Calculated properties

1. surface reaction CCHCH2CC_ads → CCHCHCC_ads + H_ads on single-crystal Ru(0001): rev-vdW-DF2 (remark: not checked against measurements) reaction energy with each species adsorbed separately -0.19 eV
2. α-Al2O3, Mg on the Al site adjacent to H in an interstitial position, charge +1, spin 1/2, about C1 symmetry, nucleus: Al with 6 O at 1.83 to 1.99 Å, 1.88 Å from the atom with the most spin: DD-PBE0 on HSE06 geometries (remark: this charge is never the stable one; the isotropic part lacks core polarization) a_iso(²⁷Al) -24.5 MHz, ²⁷Al anisotropic hyperfine constant b (A∥ = a + 2b) 1.18 MHz
3. CsCl-type AgY, r2SCAN lattice parameters and atomic positions: PBEsol + Boltzmann transport with a constant mean free path (remark: not checked against measurements) Δρ⊥/ρ0 (orbital, averaged over three axes, Bλ = 100 T·nm) 0.48 %, Δρ⊥/ρ0 (orbital, averaged over three axes, Bλ = 1000 T·nm) 19 %, longitudinal orbital magnetoresistance Δρ/ρ at Bℓ = 100 T nm, averaged over three axes 0.14 %, longitudinal orbital magnetoresistance Δρ/ρ at Bℓ = 1000 T nm, averaged over three axes 3.3 %
4. a-InGaZnO4 cooled at a rate of 270 × 10¹² K/s, Zn atom (neighbours O at 1.93, 1.97, 1.98 and 2.04 Å; nearest metal Ga at 2.88 Å), defect-free, melt-quenched sample 5: r2SCAN meta-GGA (remark: not checked against measurements; a learned potential made the glass) initial-state Zn 1s binding energy relative to the average for zinc in the defect-free film 0.59 eV